With r2SCAN+rVV10, we obtain for the reaction S(g) → S(surface) on copper (110) surface, bare before adsorption, with 16.7 × 10¹⁴ S atoms/cm² adsorbed (surface area of 0.72 nm² per cell) (remark: this method missed its lab check; a rebuilt layer, which a real surface needn't reach) a mean differential reaction energy over the range from zero to this coverage of -4.16 eV.